Simulation summary

When tetragonal cesium gold selenide (CsAuSe2) in P4/mbm, #127 is calculated with HSE06, the calculated min. direct gap is 2.15 eV, the mass density is 6.05 g/cc and the signed distance to the hull of all other phases (positive above) is 4 meV/atom.